{"formula": "an O vacancy near the interface of Al2O3 on GaN(0001)", "case": "0.8 Å into the amorphous Al2O3 from interface 1, the Ga face, (0001), of GaN against Al2O3, at a site bonded to 2 Al + 1 Ga", "xc": "HISS", "remark": "one site in one model; a metastable level in HSE06; the same calculation in HSE06 missed its lab check", "defect transition level (+1/0) above EV of GaN [eV]": 2.29}